First-principles data

The etch step *In + *AsH2 + HBr(g) → *In-Br + AsH3(g) (HBr turning AsH2 into AsH3; once the site has reacted with 2 HBr) on InAs(110) (clean surface) (simulation cell of 1.57 nm²) was studied in RPBE//r2SCAN+rVV10 (remark: not checked against measurements; a higher saddle may lie on the way; a lower path may exist; includes a rearrangement after desorption; the saddle covers only a later part of the step), where its ΔE_overall (maximum of later-state minus earlier-state energy, incl. desorption) equals 0.60 eV. a freestanding (001)-oriented antipolar Pbca ZrO2 thin film with a thickness of 6 cation layers (Miller indices based on a 10.1 × 5.3 × 5.1 Å unit cell, unpassivated, 2 Al_Zr + 1 V_O per 53 Å² cell, Al in the surface cation layer) was studied in one-shot HSE06 on r2SCAN+rVV10 orbitals and geometries (remark: the same calculation in r2SCAN+rVV10 missed its lab check; the doped film is only metastable with the dopants in the middle; includes a rearrangement of a face with the dopants in the middle), where its energy change on moving Al from the slab center to the given site (negative if downhill) equals -0.940 eV per Al. An O atom (bonded to 3 In and 1 Zn; 3.59 Å from the defect) at interstitial H (charge +1; as a hydroxyl; nearest metals Zn at 2.4 Å, Zn at 2.5 Å, In at 2.6 Å, Zn at 2.6 Å and Zn at 3.0 Å) in amorphous InZnO_x (In/Zn = 2/1) was studied in r2SCAN (remark: such values missed their lab check; a learned potential made the glass; the sign means little, as η is near 1), where its C_Q(¹⁷O) equals 1.39 MHz and its EFG asymmetry parameter η equals 0.94. hydrogen transfer from cyclo[CH(CH3)CH2CH2CH2CH2]* to the Al-terminated D0_23-ZrAl3(110) surface, giving cyclo[C(CH3)CH2CH2CH2CH2]* + H* was studied in harmonic transition-state theory on RPBE//rev-vdW-DF2 (remark: the reactant is unbound in this method, so this means little), where its log10 of the forward rate constant in s⁻¹ at 200 °C equals -4.4, its log10 of the forward rate constant in s⁻¹ at 300 °C equals -1.5 and its log10 of the forward rate constant in s⁻¹ at 400 °C equals 0.5.